| Crystal | Case | Method | Remark | Result |
|---|---|---|---|---|
| Ti at the Σ5 (310)[001] symmetric tilt grain boundary in fcc Rh | substituting for Rh, 1.09 solute atoms per nm² | r2SCAN + Landauer transport | this method missed its lab check on pure metals' clean boundaries; may not be converged | specific resistance added to the clean boundary's 0.036 fΩ m²; specific resistance 0.561 fΩ m²; mean electron reflection probability 57.0 %; Landauer conductance per area 1.017 ×10¹⁵ S/m² |
| InGaZnO4 in a low-density amorphous state at 5.53 g/cm³ | O atom (bonded to 1 In and 2 Ga; 3.08 Å from the defect) at interstitial H (charge +1; as a hydroxyl; nearest metals In at 2.6 Å, In at 2.6 Å, In at 2.7 Å, Ga at 2.8 Å and Ga at 2.8 Å) | r²SCAN | not checked against measurements; a learned potential made the glass; includes a lasting rearrangement of the glass; without the cell's charged background, about 0.2 eV higher per unit of positive charge; with the core hole its sign may differ | initial-state O 1s binding-energy shift (relative to its element's mean in the defect-free film) 0.56 eV; initial-state O 1s binding-energy shift (relative to the same atom without the defect) -0.07 eV |
| bare Si(100), with buckled dimers (p(2×2)) | C atom (bonded to O and W; C-O 1.14 Å, C-W 2.10 Å; one of 2 alike) of intact adsorbed W(CO)6, coverage 0.85 per nm² | r2SCAN+rVV10 | at best metastable, as a reacted form is lower | height above the adsorbate-free surface's top heavy atom 3.8 Å |
| aqueous conversion of [Zn(S2O3)(H2O)5] (octahedral, singlet, ligand bound by 1 S) to [Zn(S2O3)(H2O)3] (tetrahedral, singlet, ligand bound by 1 S) | balanced by liquid water; ligand, in any protonation state: thiosulfate | ωB97M-V/SMD//B3LYP-D4 with no outer waters | not checked against measurements | standard Gibbs energy change at 25 °C 4.9 kJ/mol |
| single titanium solute atom on a substitutional site 2.2 Å below the (110) surface of tungsten | - | BEEF-vdW on rescaled rev-vdW-DF2 geometries | the same calculation in rev-vdW-DF2 missed its lab check on pure metals | substitution energy (Ti taken from solid Ti, W returned to solid W) -0.79 eV; segregation energy (from the like site 4.4 Å deep, negative if this site is favored) 0.01 eV |
| aluminum and phosphorus co-doped HfO2, monoclinic P21/c polymorph, 6.25% and 6.25% of cation sites respectively | fully relaxed, single Hf28Al2P2O64 SQS | r²SCAN | - | mean static permittivity (at fixed strain) 17.0; lowest principal static permittivity (at fixed strain) 14.5; middle principal static permittivity (at fixed strain) 16.8; highest principal static permittivity (at fixed strain) 19.7 |
| an isolated pair of neutral Mg and Mn atoms | lowest electronic state found, relative to the separate atoms | scalar-relativistic Hartree-Fock | not checked against measurements | interaction energy (0.15 Å apart) 10322.3 eV; interaction energy (0.2 Å apart) 5883.4 eV; interaction energy (0.25 Å apart) 3713.1 eV; interaction energy (0.3 Å apart) 2528.7 eV; interaction energy (0.35 Å apart) 1718.6 eV; interaction energy (0.4 Å apart) 1189.3 eV |
| isolated Mo adatom on Ru(0001) with 0.25 ML of Mo substituted into the surface layer | - | r2SCAN+rVV10 | the added element's arrangement is assumed | distance to the nearest Ru atom (at its lowest site) 2.34 Å; height above the clean surface's outermost atom (at its lowest site) 1.74 Å; Bader charge (at its lowest site) 0.47 e; magnitude of its Hirshfeld spin moment (at its lowest site) 0.00 μB |